Calculated properties

With Stillinger-Weber (force field), we obtain for CdHgSe₄Zn₂ (space group Cm) (+2% strain along the [100] axis, no transverse cell relaxation) a min. optical phonon freq. at Γ (imag. as negative) of 60.10 cm⁻¹.
Calculations on AuCuRb₂Se₂ (space group C2/m) (-1% [100] uniaxial strain) with DFT-PBEsol yield a min. optical phonon freq. at Γ (imag. as negative) of 22.46 cm⁻¹, an average high-frequency dielectric constant of 5.135 and a zero-frequency electronic refractive index (directional average) of 2.266.
With DFT-PBEsol, we obtain for BaLa₂O₆Sn (space group R3) a min. optical phonon freq. at Γ (imag. as negative) of 82.48 cm⁻¹, an average high-frequency dielectric constant of 4.409, a zero-frequency electronic refractive index (directional average) of 2.100 and a linear birefringence (e-ray index minus o-ray index) of -0.074.
With PET-MAD-S 1.6 (machine-learned potential), we obtain for KGaTe2 (space group I4/mcm) a min. optical phonon freq. at Γ (imag. as negative) of 61.35 cm⁻¹.
Calculations on CaCu2SiSe4 (space group I-42m) (on the lattice of CaCu2SiS4) with hybrid DFT (HSE06) yield a min. optical phonon freq. at Γ (imag. as negative) of -48.50 cm⁻¹.
With r2SCAN+rVV10, we obtain for NiPSe₃ (nickel phosphorus triselenide) (space group C2/m) ((001) in-plane biaxial strain of +3.6%, no out-of-plane cell relaxation) (remark: not the ground state) a min. optical phonon freq. at Γ (imag. as negative) of 74.63 cm⁻¹.
Calculations on Al₈NP₇ (space group P4̄m2) with DFT-PBEsol yield a min. optical phonon freq. at Γ (imag. as negative) of 119.0 cm⁻¹.
With EAM (force field), we obtain for Ag₃W (space group Pmmm) a min. optical phonon freq. at Γ (imag. as negative) of 50.08 cm⁻¹.
Calculations on HfPtSe₆Zr (space group P3m1) (shear strain of +1.12% between the [112̄0] and [11̄00] directions) with rVV10 yield a min. optical phonon freq. at Γ (imag. as negative) of 20.19 cm⁻¹.
With DFT (r2SCAN), we obtain for Au₅Sc (space group F4̄3m) (using the YAu₅ cell parameters) a min. optical phonon freq. at Γ (imag. as negative) of -37.21 cm⁻¹.
With DFT (r2SCAN), we obtain for CsBrF2 (space group R-3m) (-1.5% biaxial strain in the (0001) plane) a min. optical phonon freq. at Γ (imag. as negative) of 74.66 cm⁻¹, an average high-frequency dielectric constant of 2.624, a zero-frequency electronic refractive index (directional average) of 1.620 and a linear birefringence (e-ray index minus o-ray index) of 0.223.
With hybrid DFT (HSE06), we obtain for Al₃Pt₂ (space group I4/mmm) (using the Ru₂Al₃ cell parameters) a min. optical phonon freq. at Γ (imag. as negative) of 81.95 cm⁻¹.
Calculations on AgAuCu₄ (space group F4̄3m) with DFT-PBEsol yield a min. optical phonon freq. at Γ (imag. as negative) of 68.32 cm⁻¹.
With DFT (r2SCAN), we obtain for Ag4LiI5 (space group R-3m) a min. optical phonon freq. at Γ (imag. as negative) of 22.57 cm⁻¹, an average high-frequency dielectric constant of 5.774 and a zero-frequency electronic refractive index (directional average) of 2.403.
With DFT (r2SCAN), we obtain for ClCs₂Cu (space group Cmcm) a min. optical phonon freq. at Γ (imag. as negative) of 12.78 cm⁻¹.
With PET-OMAD-S (machine-learned potential), we obtain for Mg₂Si (magnesium silicide) (space group Fm3̄m) (+3% equibiaxial strain in (110)) a min. optical phonon freq. at Γ (imag. as negative) of 229.7 cm⁻¹.
Calculations on hexagonal-diamond Ge (space group P63/mmc) (+1.5% shear strain between [0001] and [11-20]) with DFT-PBEsol yield a min. optical phonon freq. at Γ (imag. as negative) of 50.35 cm⁻¹.
With r2SCAN+D3(BJ)-ATM, we obtain for layered lithium niobite a min. optical phonon freq. at Γ (imag. as negative) of 74.07 cm⁻¹, an average high-frequency dielectric constant of 8.264 and a zero-frequency electronic refractive index (directional average) of 2.875.
Calculations on L10 PtV (+2% equibiaxial strain in (001)) with hybrid DFT (HSE06) yield a min. optical phonon freq. at Γ (imag. as negative) of 170.3 cm⁻¹.
Calculations on La₄Na₂OS₁₁Ta₂ (space group P1) with DFT-PBEsol yield a min. optical phonon freq. at Γ (imag. as negative) of 42.48 cm⁻¹, an average high-frequency dielectric constant of 8.243 and a zero-frequency electronic refractive index (directional average) of 2.871.
With rVV10, we obtain for Br₃F (space group Cmc2₁) (pressure: 6 GPa) a min. optical phonon freq. at Γ (imag. as negative) of 22.48 cm⁻¹.
With r2SCAN+D3(BJ), we obtain for HgSe (mercury selenide) (space group Pnma) (-2.25% equibiaxial strain in (100)) a min. optical phonon freq. at Γ (imag. as negative) of 15.84 cm⁻¹.
With DFT (r2SCAN), we obtain for In6Al2N5As3 (space group Cm) a min. optical phonon freq. at Γ (imag. as negative) of 44.44 cm⁻¹.
With MACE-MPA-0 (machine-learned potential), we obtain for α-PtTi a min. optical phonon freq. at Γ (imag. as negative) of 64.82 cm⁻¹.